Calculated properties

WRh (space group Pmma, no. 51) / PET-OMAD-S (machine-learned potential) / lowest zone-center optical phonon frequency (negative if imaginary): 51.65 1/cm
C₅H₄N₂O₂ (space group P2₁/m, no. 11) / rVV10 / lowest zone-center optical phonon frequency (negative if imaginary): 41.99 1/cm
Sc₂AgGa₂ (space group P4/mbm, no. 127) / HSE06 hybrid DFT / lowest zone-center optical phonon frequency (negative if imaginary): 64.40 1/cm
PuSb (space group P4/mmm, no. 123) / r2SCAN meta-GGA (remark: doubtful) / lowest zone-center optical phonon frequency (negative if imaginary): 95.88 1/cm
Ba2PtCoSb2 (space group P-6m2) / HSE06 hybrid DFT (remark: doubtful) / lowest zone-center optical phonon frequency (negative if imaginary): -301.6 1/cm
Ga₄AlInN₆ (space group Cmmm, no. 65), -0.8% uniaxial strain parallel to [001] / r2SCAN meta-GGA / lowest zone-center optical phonon frequency (negative if imaginary): 101.3 1/cm
Mo₂CrTiN₄ (space group P3̄m1, no. 164) / HSE12s / lowest zone-center optical phonon frequency (negative if imaginary): 133.3 1/cm
Cu₂Ge₃ (space group P6₃/mmc, no. 194) / PET-OMAD-S (machine-learned potential) / lowest zone-center optical phonon frequency (negative if imaginary): 44.52 1/cm
Li2LaYS4 (space group I-4m2) / DFT (PBEsol) / lowest zone-center optical phonon frequency (negative if imaginary): 82.36 1/cm
Ti4NbCN4 (space group R3m) / MACE-MPA-0 (machine-learned potential) / lowest zone-center optical phonon frequency (negative if imaginary): 110.7 1/cm
InPtSi (space group Pnma) / MACE-MPA-0 (machine-learned potential) / lowest zone-center optical phonon frequency (negative if imaginary): 43.59 1/cm
Ce₄PdPtN₄ (space group Cmmm, no. 65) / PET-OMat-S (machine-learned potential) / lowest zone-center optical phonon frequency (negative if imaginary): 69.66 1/cm